tungsten mononitride(10-10) [P63mc], 7.6 Å thick layer / DFT (PBE) / surface energy per unit area: 1.3 J/m2